Computed values

Formula & Space group & Case & Theory & Average isomer shift relative to α-Fe [mm/s] \\
\hline
V2Fe3Ge2 & R3m & 57Fe Mössbauer spectrum & r2SCAN & 0.04 \\
C15H8Cl2Fe2O7 & P-1 & 57Fe Mössbauer spectrum & r²SCAN+rVV10 & -0.18 \\
C$_{36}$H$_{28}$Fe$_3$N$_{10}$S$_2$ & No. 2 & 57Fe Mössbauer spectrum & r²SCAN+rVV10 & 0.38 \\
C13H9Fe2NO6S & P-1 & 57Fe Mössbauer spectrum & r²SCAN+rVV10 & -0.19 \\
YbFe$_4$Cm$_3$O$_{12}$ & No. 6 & 57Fe Mössbauer spectrum & r2SCAN & 0.48 \\
Li$_2$Fe$_2$TiO$_5$ & No. 1 & 57Fe Mössbauer spectrum & r2SCAN & 0.95 \\
C$_{16}$H$_{10}$Fe$_2$N$_2$O$_5$S & No. 2 & 57Fe Mössbauer spectrum & r²SCAN+rVV10 & -0.18 \\
Li$_4$Fe$_5$Sb$_3$O$_{16}$ & No. 8 & 57Fe Mössbauer spectrum & r2SCAN & 0.70 \\
hexagonal Yb$_2$Fe$_{17}$ & - & 57Fe Mössbauer spectrum & r2SCAN & -0.06 \\
Ti$_5$TaFe$_4$ & No. 123 & 57Fe Mössbauer spectrum & r2SCAN & -0.28 \\
Ta2Fe5SiB2 & P4/mbm & 57Fe Mössbauer spectrum & r2SCAN & -0.02 \\
FeAsSe & P21 & 57Fe Mössbauer spectrum & r2SCAN & 0.29 \\
Nb2Fe2BiSb & Pm & 57Fe Mössbauer spectrum & r2SCAN & 0.08 \\
Gd$_3$Fe$_5$O$_{12}$ & No. 230 & 57Fe Mössbauer spectrum & r2SCAN & 0.36 \\